First-principles data

Within LDA, a sheet of MoReSe4 (Cm) (2 layers) is found to have a N(E) within ~0.2 eV of E_F of 0.443 states/eV per atom.
A (111)-cut slab of cobalt metal (Co) (ca. 8 Å thick, outermost cobalt exchanged for gold) was studied in RPBE, where its N(E) within ~0.2 eV of E_F equals 0.406 states/eV per atom, its spin polarisation in the vicinity of the Fermi level equals -38.94 % and its largest atomic spin magnetic moment equals 1.665 μ_B.